Calculated properties

[LDA on r²SCAN+rVV10 geometries] 180° domain wall of (010) orientation in ZrO2 in its polar orthorhombic Pca2_1 structure, local Pbca wall (tetragonal reversed, polar layers in register), a/b strain 0%/+3% (remark: not checked against measurements): σ_DW = -2.3 mJ/m²
[PBEsol on r²SCAN+rVV10 geometries] the 180° domain wall on (010) in polar orthorhombic (Pca21) Hf0.833Y0.083Nb0.083O2, with the tetragonal pattern kept and the polar layers in register, one random arrangement of 216 sites (remark: not checked against measurements; a lower form on the path isn't counted): σ_DW = 339 mJ/m²
[HSE06 on r²SCAN+rVV10 geometries] 180° domain wall of (010) orientation in Hf0.982Si0.018O2 in its polar orthorhombic Pca2_1 structure, tetragonal distortion pattern reversed across the wall, polar layers aligned, Pbca-like at the wall, single random configuration of 168 sites (remark: not checked against measurements): σ_DW = -11 mJ/m²
[HSE06 on r²SCAN+rVV10 geometries] 180° domain wall of (110) orientation in HfO2 in its polar orthorhombic Pca2_1 structure, unreversed tetragonal pattern, polar layers registered (remark: not checked against measurements): σ_DW = 350.9 mJ/m², energy barrier for rigid translation of the entire wall by one step, O crossing the cation plane = 739.4 mJ/m²